Calculated properties

## V3MoSi2 [Fmm2], on the lattice of Ta3MoSi2
HSE06 hybrid DFT results
density of states within about 0.2 eV of the Fermi level: 0.643 states/eV per atom

## La2ScGa2 [Immm]
optB86b-vdW results
density of states within about 0.2 eV of the Fermi level: 1.102 states/eV per atom

## D022-TiGa3 [I4/mmm]
WC results
density of states within about 0.2 eV of the Fermi level: 0.360 states/eV per atom
mean Fermi velocity: 5.531 10⁵ m/s

## AuIn3Ni2 [Cmmm]
DFT (PBEsol) results
density of states within about 0.2 eV of the Fermi level: 0.500 states/eV per atom
shear modulus (Hill average): 45.09 GPa
Young's modulus (Hill average): 119.3 GPa
Drude plasma energy (mean over directions): 5.135 eV
resistivity times mean free path, ρλ (mean over directions): 12.13 10⁻¹⁶ Ω m²
Poisson's ratio (Hill average): 0.323

## Al5Cu4Pt [P4/mmm], constrained to the Ir4PtAl5 lattice
DFT (PBEsol) results
density of states within about 0.2 eV of the Fermi level: 0.305 states/eV per atom

## V3Ru2Ir [C2/m]
OFR2 results
density of states within about 0.2 eV of the Fermi level: 1.328 states/eV per atom

## Hf2S [P63/mmc], under biaxial strain of -1.2% in the (10-10) plane
r2SCAN meta-GGA results
remark: doubtful
density of states within about 0.2 eV of the Fermi level: 0.386 states/eV per atom

## face-centered cubic Pd, under biaxial strain of +0.75% in the (111) plane
DFT-LDA results
density of states within about 0.2 eV of the Fermi level: 2.275 states/eV per atom
mean Fermi velocity: 2.888 10⁵ m/s
Drude plasma energy (mean over directions): 7.266 eV
Drude plasma energy (in the basal plane): 7.168 eV
Drude plasma energy (along c): 7.460 eV
resistivity times mean free path, ρλ (mean over directions): 4.069 10⁻¹⁶ Ω m²
experiment: unstrained Pd (Fm-3m): plasma energy = 6.5 eV (crystalline, Drude fit), plasma energy = 5.5 eV, plasma energy = 5.67 eV (from infrared Drude fit, optical)

## BaRu [P63/mmc]
DFT-LDA results
density of states within about 0.2 eV of the Fermi level: 1.386 states/eV per atom
mean Fermi velocity: 3.561 10⁵ m/s

## N3Ta2V [R32]
LAK results
density of states within about 0.2 eV of the Fermi level: 0.037 states/eV per atom

## beta-Sn [I41/amd]
optB88-vdW results
density of states within about 0.2 eV of the Fermi level: 0.510 states/eV per atom
mean Fermi velocity: 12.04 10⁵ m/s

## AlIrNbTi [F-43m]
vdW-DF-C09 results
remark: not the ground state
density of states within about 0.2 eV of the Fermi level: 1.169 states/eV per atom
mean Fermi velocity: 2.552 10⁵ m/s
spin polarisation near the Fermi level: 2.53 %
largest spin moment on one atom: 1.028 μB

## CaLaSi2 [Cmcm]
r²SCAN+D3(BJ) results
density of states within about 0.2 eV of the Fermi level: 0.485 states/eV per atom

## Ag2BaCaSn2 [Imm2], under biaxial strain of -1.5% in the (100) plane
DFT (PBEsol) results
density of states within about 0.2 eV of the Fermi level: 0.357 states/eV per atom
energy relative to the unstrained cell: 2.887 meV/atom
mean in-plane stress, positive in tension: -1.226 GPa

## Pt3Ag2Cu [P-3m1], -1% uniaxial strain along [11-20]
HSE12s results
density of states within about 0.2 eV of the Fermi level: 0.305 states/eV per atom
energy relative to the unstrained cell: 1.195 meV/atom
uniaxial stress, positive in tension: -2.566 GPa

## ReS3SeV [P3m1]
r²SCAN+D3(BJ) results
remark: doubtful: a missing or small moment may come from starting with too little spin, or none
density of states within about 0.2 eV of the Fermi level: 0.884 states/eV per atom

## C4InScZr2 [Cmmm], constrained to the ScInZr2N4 lattice
rMS-RPBEl results
density of states within about 0.2 eV of the Fermi level: 0.493 states/eV per atom

## As2BTi6 [P-62m], constrained to the Ti6BP2 lattice
r2SCAN meta-GGA results
density of states within about 0.2 eV of the Fermi level: 0.348 states/eV per atom

## Ge2Si2TaW [Cmmm]
WC results
density of states within about 0.2 eV of the Fermi level: 0.252 states/eV per atom

## Ta3Te [Pm-3n]
LAK results
density of states within about 0.2 eV of the Fermi level: 0.476 states/eV per atom

## NbTe [P-6m2]
DFT (PBEsol) results
density of states within about 0.2 eV of the Fermi level: 0.686 states/eV per atom
mean Fermi velocity: 4.484 10⁵ m/s

## Nb3Ni [Pm-3n]
HISS results
density of states within about 0.2 eV of the Fermi level: 0.708 states/eV per atom
shear modulus (Hill average): 93.23 GPa
Young's modulus (Hill average): 242.9 GPa
elastic constant C11: 401.0 GPa
elastic constant C12: 107.0 GPa
elastic constant C44: 68.14 GPa

## Ca2CuS3 [Immm]
HSE12 results
density of states within about 0.2 eV of the Fermi level: 0.083 states/eV per atom

## Sr3InO [Pm-3m]
BEEF-vdW results
density of states within about 0.2 eV of the Fermi level: 0.908 states/eV per atom
shear modulus (Hill average): 15.13 GPa
Young's modulus (Hill average): 39.85 GPa
elastic constant C11: 42.09 GPa
elastic constant C12: 33.42 GPa
elastic constant C44: 32.49 GPa